{"formula": "VMo11", "sg": "Immm", "case": "(001) surface, 13.2 Å film", "xc": "GGA-PBEsol", "electronic density of states near the Fermi level (within about 0.2 eV) [states/eV per atom]": 0.714}
{"formula": "Nb-Cu compound Nb₂Cu", "sg": "I4/mcm, no. 140", "xc": "optB86b-vdW", "electronic density of states near the Fermi level (within about 0.2 eV) [states/eV per atom]": 0.925}
{"formula": "Mg₂La₃Pt₂AuIn", "sg": "Amm2, no. 38", "case": "(010) surface plane, film thickness 19.7 Å", "xc": "v2-sregTM", "electronic density of states near the Fermi level (within about 0.2 eV) [states/eV per atom]": 0.778}
{"formula": "Cr-Rh compound CrRh₃", "sg": "Pm3̄m, no. 221", "case": "(311) surface plane, film thickness 6.8 Å", "xc": "SCAN+rVV10", "electronic density of states near the Fermi level (within about 0.2 eV) [states/eV per atom]": 1.167, "DOS spin polarization near EF [%]": 27.07, "largest on-site spin moment [μ_B]": 3.351}